Simulation summary

r2SCAN+rVV10 run on Rb2PbSbH [#11] finished: average Rb Bader charge = 0.77 e, average Pb Bader charge = 0.12 e, average Sb Bader charge = -0.88 e, average H Bader charge = -0.78 e
DFT-r2SCAN run on Ca2PtAu3Sn4 [#115] finished: average Ca Bader charge = 1.48 e, average Pt Bader charge = -1.13 e, average Au Bader charge = -1.09 e, average Sn Bader charge = 0.36 e
DFT-r2SCAN run on takedaite (tricalcium borate) finished: average Ca Bader charge = 1.61 e, average B Bader charge = 2.40 e, average O Bader charge = -1.61 e
DFT-r2SCAN run on SrMg11Rh [C2/m] finished: average Sr Bader charge = 1.27 e, average Rh Bader charge = -6.51 e
DFT-r2SCAN run on Y3MgN [#65] finished: average Y Bader charge = 1.15 e, average Mg Bader charge = -1.34 e, average N Bader charge = -2.10 e
DFT-r2SCAN run on K2NaPaO4 [#10] finished: average K Bader charge = 0.82 e, average Na Bader charge = 0.87 e, average Pa Bader charge = 2.83 e, average O Bader charge = -1.33 e
DFT-r2SCAN run on Sc2Zr3Zn3 [#71] finished: average Sc Bader charge = 1.03 e, average Zr Bader charge = 0.63 e, average Zn Bader charge = -1.32 e
DFT-r2SCAN run on Ag5Au4Ga [#2] finished: average Ag Bader charge = 0.15 e, average Au Bader charge = -0.32 e, average Ga Bader charge = 0.55 e
DFT-r2SCAN run on Mg2PSe [#160] finished: average Mg Bader charge = 1.67 e, average P Bader charge = -1.69 e, average Se Bader charge = -1.66 e
r2SCAN+rVV10 run on Tl2Te2Se3 [C2/m] finished: average Tl Bader charge = 0.55 e, average Te Bader charge = 0.23 e, average Se Bader charge = -0.52 e
r2SCAN+rVV10 run on C10H9BrN4OS [#2] finished: average C Bader charge = 0.29 e, average H Bader charge = 0.20 e, average O Bader charge = -1.20 e, average N Bader charge = -0.85 e, average S Bader charge = -0.01 e, average Br Bader charge = -0.08 e
DFT-r2SCAN run on Sc3IrIn2 [#65] finished: average Sc Bader charge = 1.48 e, average Ir Bader charge = -2.39 e, average In Bader charge = -1.02 e
r2SCAN+U run on NiPO4 [P21/c] finished: average Ni Bader charge = 1.67 e, average P Bader charge = 3.88 e, average O Bader charge = -1.39 e
r2SCAN+U run on Rb3CrF6 [#225] finished: average Rb Bader charge = 0.91 e, average Cr Bader charge = 2.04 e, average F Bader charge = -0.80 e
DFT-r2SCAN run on Mn2AlC [#194] finished: average Mn Bader charge = 0.51 e, average Al Bader charge = 0.33 e, average C Bader charge = -1.34 e
r2SCAN+U+rVV10 run on TlMnBr3 [Pnma] finished: average Tl Bader charge = 0.70 e, average Mn Bader charge = 1.35 e, average Br Bader charge = -0.68 e
r2SCAN+rVV10 run on Cs2PbUS4 [#10] finished: average Cs Bader charge = 0.79 e, average Pb Bader charge = 1.06 e, average U Bader charge = 2.12 e, average S Bader charge = -1.19 e
r2SCAN+rVV10 run on Ra2ZnP2 [#72] finished: average Ra Bader charge = 1.34 e, average Zn Bader charge = 0.47 e, average P Bader charge = -1.58 e
DFT-r2SCAN run on La3PtCu3 [#44] finished: average La Bader charge = 1.33 e, average Pt Bader charge = -1.45 e, average Cu Bader charge = -0.84 e
r2SCAN+rVV10 run on Pr3Au3Sb4 [I-43d] finished: average Pr Bader charge = 1.65 e, average Au Bader charge = -1.05 e, average Sb Bader charge = -0.45 e
r2SCAN+rVV10 run on C5H10ClN3 [#19] finished: average C Bader charge = 0.30 e, average H Bader charge = 0.21 e, average N Bader charge = -0.94 e, average Cl Bader charge = -0.78 e
DFT-r2SCAN run on HfPd6Au [#123] finished: average Hf Bader charge = 1.88 e, average Pd Bader charge = -0.28 e, average Au Bader charge = -0.20 e
DFT-r2SCAN run on FeRuPtGa [F-43m] finished: average Fe Bader charge = 0.77 e, average Ru Bader charge = -0.38 e, average Pt Bader charge = -1.06 e, average Ga Bader charge = 0.67 e
DFT-r2SCAN run on Tm3Cu4Si4 [#71] finished: average Tm Bader charge = 1.58 e, average Cu Bader charge = -0.34 e, average Si Bader charge = -0.85 e